According to GLLB-SC, trigonal Zn2Cd6S7Se (P3m1) has a me* of 0.16 m₀.
According to rev-vdW-DF2, orthorhombic C2H6Cl5SeTa (Cmc21) (pressurized to 2 GPa) (remark: doubtful) has a me* of 3.57 m₀.